First-principles data

When the (11$\bar{2}$0) trigonal BAlN$_2$ surface (space group P3m1) (4.3 Å film) is calculated with DFT-HSE06, the calculated bandgap is 3.10 eV.

We ran rSCAN on Te substituting for Br (next to 4 Cu) in AgCu3Cl2Br2 (space group Pm) (25% Te) and found that its calculated widest DOS gap near the Fermi level E$_F$ is 0.664 eV and its calculated electronic gap between occupied and empty levels is 0.000 eV.

When a sheet of Sb4S3Te3 (space group Cm) (1 layer) is calculated with PBE+D3(BJ), the cleavage energy is 0.41 J/m².

When monoclinic Al$_5$GaAs$_3$I$_3$ (space group Cm) is calculated with PET-OMat-S (machine-learned potential) (remark: doubtful: it includes the strain energy of another functional's geometry), the formation energy from the elements is -0.22 eV/atom.

When the (1 0 0) tetragonal HfCoNiSi$_2$ surface (space group I$\bar{4}$m2) (5.6 Å film) is calculated with DFT-r2SCAN (remark: doubtful), the work function φ is 4.72 eV.

When the (1 0 0) orthorhombic WRuO$_4$ surface (space group Cmmm) (10.2 Å film) is calculated with DFT-r2SCAN, the DOS near E$_F$ (about ±0.2 eV) is 0.567 states/eV per atom.

We ran rVV10 on a tin substitutional on antimony in trigonal Ge$_2$SbGaTe$_4$Se (space group P3m1) (1 in 4) and found that its lattice parameter a is 4.219 Å, its lattice constant c is 16.82 Å, its average distance from the impurity site to the 6 nearest atoms is 3.146 Å and its lattice volume change on a per-atom basis is -0.214 %.

When a bismuth substitutional on germanium (site 3 of 3) in monoclinic ordered Ge$_{1.5}$Si$_{1.5}$N$_4$ (space group Cc) (1 in 6) is calculated with DFT-PBEsol (remark: doubtful: the moment doesn't fit the electron count, so bands are partly filled on this k-mesh), the M$_{tot}$ per cell is 0.500 μ_B and the maximum local spin moment is 0.084 μ_B.

When the (10$\bar{1}$1) rhombohedral RhCo surface (space group R$\bar{3}$m) (9.0 Å film) is calculated with DFT-r2SCAN, the DOS near E$_F$ (about ±0.2 eV) is 1.179 states/eV per atom, the DOS spin polarization near E$_F$ is -30.74 % and the maximum local spin moment is 2.164 μ_B.

When the (0 1 0) orthorhombic TiTaSi$_4$ surface (space group Amm2) (3.5 Å film) is calculated with DFT-PBE, the DOS near E$_F$ (about ±0.2 eV) is 0.957 states/eV per atom.

We ran DFT-PBEsol on a neutral sulfur interstitial in cubic iron chromium sulfide (FeCr$_2$S$_4$) (space group Fd$\bar{3}$m) (28-atom cell, from the pure elements) and found that its defect formation enthalpy ΔH$_f$ is 1.32 eV.

We ran HSE03 on monoclinic NiP$_2$SnSe$_6$ (space group C2) and found that its net spin moment is 0.20 μB/atom.